La1 N2 O1 Ta1 (space group Pmc2₁, no. 26) by PBEsol -> bulk elastic modulus 185 GPa
Co1 Dy1 Si1 (space group P4/nmm, no. 129) by PBEsol+SOC -> computed energy gap 0.00 eV
Cd2 Hg4 S3 Se3 (space group P1, no. 1) by HSE06 -> ΔEf -0.45 eV/atom
Fe3 Ge2 Sn1 (space group P6/mmm, no. 191), -0.5% axial strain in the [11-20] direction by PBEsol -> density of states within about 0.2 eV of the Fermi energy 1.058 states/eV per atom, spin polarization ratio near the Fermi energy -65.37 %, largest on-site spin moment 1.236 μB, E_strain 0.190 meV/atom, uniaxial stress (tension positive) -0.865 GPa
Ba1 Rb2 Sn2 Te4 (space group C2/m, no. 12), constrained to the Cs₂BaSn₂Te₄ lattice by DD-RSH-CAM -> computed Eg^dir 1.383 eV
Ba3 Ge1 O5 (space group P-43m, no. 215) by rVV10 -> effective mass of electrons 0.39 m0
Br5 K2 Ni1 (space group I4mm, no. 107) by SevenNet-l3i5 (machine-learned potential) -> single-crystal elastic constant C44 4.03 GPa, Poisson's ratio (Voigt–Reuss–Hill average) 0.365, vL (polycrystal) 2.230 km/s, transverse elastic wave velocity in the polycrystal 1.029 km/s, Debye temperature ΘD from the average sound velocity 107.4 K
As2 Mg2 Sr1 (space group P-3m1, no. 164) by PET-MAD-S 1.6 (machine-learned potential) -> directionally averaged lattice thermal conductivity κL at 300 K 7.179 W m⁻¹ K⁻¹, lattice contribution to the thermal conductivity normal to the c axis at 300 K 7.418 W m⁻¹ K⁻¹, lattice contribution to the c-axis thermal conductivity at 300 K 6.702 W m⁻¹ K⁻¹, average lattice thermal conductivity of the isotopically pure crystal at 300 K 7.252 W m⁻¹ K⁻¹
Ca4N2ClI (space group R-3m), -2.4% biaxial strain in the (11-20) plane by HSE06 -> unit-cell edge length a 3.674 Å, unit-cell edge length c 40.67 Å, ρ 3.610 g/cc, average nearest-neighbor distance 2.567 Å, shortest center-to-vertex distance in the Cl coordination polyhedron 2.903 Å, maximum first-shell bond length around chlorine 2.941 Å
Mg1 Pd5 (space group P-62m, no. 189) by r2SCAN (remark: doubtful) -> density of states within about 0.2 eV of the Fermi energy 1.116 states/eV per atom
Cd1 Mg2 S4 Zn1 (space group P-42m, no. 111) by r2SCAN+D3(BJ)-ATM -> directionally averaged hole effective mass (harmonic mean) 0.559 m0, maximum zone-centre vibrational frequency of the computational cell 355.5 cm⁻¹
C1 Hf2 N1 Ti2 (space group Pm, no. 6) by OFR2 -> computed energy gap 0.00 eV